DFT (r2SCAN) run on Ti₃B₂ (titanium boride) (P4/mbm, No. 127) finished: density of states within about 0.2 eV of the Fermi energy = 1.095 states/eV per atom
rVV10 run on LaRhAs (lanthanum rhodium arsenide) (I4₁md, No. 109), -2.25% biaxial strain in the (001) plane, other dimensions held finished: density of states within about 0.2 eV of the Fermi energy = 0.546 states/eV per atom
DFT (LDA) run on intermetallic Au₂AgIn₂Sn (P4̄m2, No. 115), -2.25% biaxial strain in the (001) plane, other dimensions held finished: density of states within about 0.2 eV of the Fermi energy = 0.334 states/eV per atom
HISS run on intermetallic MgScZnNi (F4̄3m, No. 216) finished: density of states within about 0.2 eV of the Fermi energy = 0.459 states/eV per atom, mean Fermi speed = 7.255 10⁵ m/s, G_VRH = 42.69 GPa, VRH-averaged elastic modulus E = 110.0 GPa, C11 = 123.3 GPa, C12 = 67.94 GPa